Computed values

monoclinic TaCr2MnO8 (Cm)
functional: N12
density of electronic states g(E) within roughly 0.4 eV on either side of the Fermi level: 0.280 states/eV per atom
DOS spin polarization near EF: 56.51 %
largest local magnetic moment (spin contribution): 2.854 μB

orthorhombic TiNbW2Al12 (Pmmm)
functional: r2SCAN meta-GGA
density of electronic states g(E) within roughly 0.4 eV on either side of the Fermi level: 0.313 states/eV per atom